Calculated properties

amorphous InGaZnO4 of low density (4.75 g/cm³), Zn atom (bonded to 3 O at 1.89 to 1.96 Å), defect-free, quenched sample 2 / HSE06 on r²SCAN geometries (remark: such values missed their lab check; a learned potential made the glass) / zinc-67 quadrupolar coupling C_Q: 50.7 MHz
a-SiO₂ with 4.1 OH/nm², reaction O-H* + (O)2Hf(NEtMe)2* → (O)3Hf(NEtMe)* + HNEtMe (later ligand exchange; following O-H* + Hf(NEtMe)4 → O-Hf(NEtMe)3* + HNEtMe and then O-H* + O-Hf(NEtMe)3* → (O)2Hf(NEtMe)2* + HNEtMe; the grafted Hf is bonded to two O of the surface), 1.45 nm² slab cell / rev-vdW-DF2//r²SCAN+rVV10 (remark: not checked against measurements; one patch of a glass that a learned potential made) / reaction energy to the separated products at the best site found: 0.14 eV